Calculated properties

At the RPBE level, Zr₂Ge₃ (No. 59) (slab: large) (remark: −0.44 eV on another face) shows an OH adsorption energy (RPBE) of -1.01 eV. At the DFT-r2SCAN level, NbTaTi₂HfC₄N (No. 8) shows a calculated bandgap of 0.00 eV. According to DFT-r2SCAN, ReScMgN₄ (No. 63) has a shear modulus of elasticity of 75 GPa and a Young's modulus of elasticity of 193 GPa. According to DFT-r2SCAN, Sc9Co4Ga2Ge (P4/mmm) has a shear modulus of elasticity of 51 GPa and a Young's modulus of elasticity of 127 GPa. At the DFT-r2SCAN level, the (111̄) facet of BeB₁₀C₄ (No. 5) (remark: may be polar) shows an E_surf of 2.65 J/m2. According to DFT-r2SCAN, manganese monogermanide (MnGe) (No. 198) has a stabilisation of the most favourable collinear or non-collinear magnetic structure with respect to FM of 19 meV per magnetic atom. According to DFT-r2SCAN, the (112̄1) facet of Ge₃SiO (No. 143) (remark: may be polar) has an E_surf of 1.26 J/m2. According to r2SCAN+rVV10, Ca10Sb2Te7 (I-4m2) has a calculated bandgap of 0.82 eV.